Simulation summary

Within DFT (PBEsol), a 2D slab of B2NP (on the lattice of B2NAs) is found to have a theoretical band gap of 1.61 eV.
Ga2S2ClI [Pmm2, no. 25] was studied in r²SCANh, where its theoretical smallest direct gap equals 1.664 eV.
Within PBEsol+DMFT, LaCrC2 [Amm2, no. 38] (at 8 GPa) is found to have a largest lasting moment of a d shell in the paramagnet of 0.864 μB, a largest instantaneous moment of a d shell of 2.130 μB and a mass enhancement of the quasiparticles of 1.768.
Ga2Si2S5O [Cm] was studied in PBEsol+D3(BJ) (remark: doubtful), where its hole mass (harmonic mean over directions) equals 0.735 m_e.
Within MVS, CO2 [Fm-3m, no. 225] is found to have a theoretical band gap of 0.00 eV.
Within r2SCAN meta-GGA, Pb2Cd3SeTe4 [I4mm, no. 107] (at 6 GPa) is found to have a lattice constant a of 4.277 Å, a lattice constant c of 29.64 Å, a density of 8.213 g/cm³, a mean distance to the nearest neighbour of 2.889 Å, a shortest distance from Te to its first shell of neighbours of 2.817 Å and a longest distance from Te to its first shell of neighbours of 3.128 Å.
Within SOGGA11, Pb2CdSnSe2S2 [Pm, no. 6] (+0.8% biaxial strain in the (100) plane) is found to have an energy relative to the unstrained cell of 0.488 meV/atom and a mean in-plane stress, positive in tension of 0.540 GPa.
RbGeCl3 [R-3, no. 148] was studied in HSE06 hybrid DFT (remark: doubtful: two programs disagree under PBEsol), where its lattice constant a equals 8.020 Å.
Within vdW-DF2, NbGe2 [I4/mmm, no. 139] is found to have a density of states within about 0.2 eV of the Fermi level of 0.383 states/eV per atom and a mean Fermi velocity of 6.008 10⁵ m/s.
Within DFT (PBEsol), Pt3Pd2In [Fddd] (at 10 GPa) is found to have a volume of 14.8 Å³ per atom.
wurtzite MgTe [P63mc] was studied in MACE-MPA-0 (machine-learned potential), where its lowest optical phonon at the zone centre (negative if imaginary) equals 36.44 cm⁻¹.
Y5InN6 [P2/m] was studied in r2SCAN meta-GGA, where its density equals 6.202 g/cm³, its mean distance to the nearest neighbour equals 2.412 Å, its lattice constant a equals 5.961 Å, its lattice constant b equals 3.443 Å, its lattice constant c equals 8.393 Å and its β of the conventional cell equals 90.51 °.
PdPtNi4B2 [Amm2, no. 38] (+0.8% biaxial strain in the (001) plane) was studied in r²SCAN+rVV10, where its density of states within about 0.2 eV of the Fermi level equals 0.641 states/eV per atom, its energy relative to the unstrained cell equals 1.199 meV/atom and its mean in-plane stress, positive in tension equals 2.374 GPa.
CrMnSb2O8 [Cmmm] was studied in PBEsol+DMFT, where its largest lasting moment of a d shell in the paramagnet equals 3.880 μB and its largest instantaneous moment of a d shell equals 3.953 μB.
Within HSE06 hybrid DFT, Sr2FeNbO6 [Fm-3m, no. 225] (remark: doubtful: it includes the strain energy of another functional's geometry) is found to have an energy of formation of -2.78 eV per atom.
Pb3MgO [Pm-3m, no. 221] was studied in DFT-LDA, where its volume equals 23.7 Å³ per atom.
LaPdSn2 [Cmcm] was studied in r²SCAN+SOC, where its density of states within about 0.2 eV of the Fermi level equals 0.420 states/eV per atom.
Pb3AsClBr2 [P4/mmm, no. 123] was studied in TM, where its energy of formation equals -0.66 eV per atom.
Within r²SCAN0, Cu2ZnSiS4 [Pmn21] (+3% uniaxial strain along [010]) is found to have a theoretical band gap of 3.72 eV. Experiment gives unstrained Cu2ZnSiS4 (wurtz-stannite, Pmn21) a band gap of 2.99 eV (indirect, E perpendicular to c, extrapolated to 0 K).
CaBi2TiO6 [R3, no. 146] (at 8 GPa) was studied in GLLB-SC, where its theoretical smallest direct gap equals 4.786 eV.
CsCl-type YbZn was studied in DFT-LDA (remark: doubtful: the average over energy may be far from the value at the Fermi level itself, and can even change the other way), where its density of states within about 0.2 eV of the Fermi level equals 1.267 states/eV per atom.
Ti5Pt [C2/m] was studied in r2SCAN meta-GGA, where its bulk modulus equals 138 GPa.
Re3Fe3Ga2 [Pmmm, no. 47] was studied in r²SCAN-L, where its density of states within about 0.2 eV of the Fermi level equals 0.718 states/eV per atom, its spin polarisation near the Fermi level equals -0.95 % and its largest spin moment on one atom equals 2.474 μB.
SnGaSiN3 [Cc, no. 9] was studied in HSE06 hybrid DFT, where its theoretical smallest direct gap equals 2.917 eV and its median energy of the optical transitions equals 6.433 eV.